Computed values

Within a mean-field microkinetic model on RPBE//rev-vdW-DF2 (worse than guessing on published processes), thermal ALD of CuAl2 on Al/Cu-terminated θ-CuAl2(101) from Cu(dmap)2, then Al(CH3)3, then H2 (doses: 10 Pa for 2 s then 100 Pa for 10 s then 100 Pa for 10 s, with 5 s purges, dmap: 1-dimethylamino-2-propoxide) (remark: this model missed its lab check; the precursor already loosens a ligand as it lands; the model has no sink for the precursor's carbon, so any that stays limits growth; saturation is unsure, as dense layers rebuild the surface; growth, off the film's composition, with solid Al2O3 favoured; the co-reactant alone keeps depositing its own metal; not yet steady) is found to have a net GPC (Al, 400 °C) of 23 atoms/nm² and a net GPC (Cu, 400 °C) of 0.18 atoms/nm².

Within a mean-field microkinetic model on rev-vdW-DF2 (worse than guessing on published processes), thermal ALD of ZrAl3 on Al-terminated D023-ZrAl3(110) from Zr(N(CH3)2)4, then AlCl3, then H2 (doses: 10 Pa for 2 s then 100 Pa for 10 s then 100 Pa for 10 s, with 5 s purges) (remark: this model missed its lab check; growth from the precursor alone may be false; the model has no sink for the precursor's carbon, so any that stays limits growth; some by-products' volatility is assumed; saturation is unsure, as dense layers rebuild the surface; no growth of ZrAl3, with solid ZrN favoured; that may be false, as this functional puts deposition too far uphill) is found to have a net GPC (Al, 100 °C) of -0.013 atoms/nm² and a net GPC (Zr, 100 °C) of 0.0095 atoms/nm².

thermal ALD of CuAl on Al/Cu-terminated η2-CuAl(001) (axes b < c < a) from Cu(acac)2, then Al(CH3)3 (doses: 10 Pa for 2 s then 100 Pa for 10 s, with 5 s purges, acac: acetylacetonate) was studied in a mean-field microkinetic model on r2SCAN+rVV10//rev-vdW-DF2 (worse than guessing on published processes) (remark: this model missed its lab check; growth from the precursor alone may be false; the precursor already loosens a ligand as it lands; the model has no sink for the precursor's carbon, so any that stays limits growth; saturation is unsure, as dense layers rebuild the surface; no growth of CuAl, with solid Al2O3 favoured; that may be false, as this functional puts deposition too far uphill), where its net GPC (Al, 100 °C) equals 0.00 atoms/nm² and its net GPC (Cu, 100 °C) equals 0.00 atoms/nm².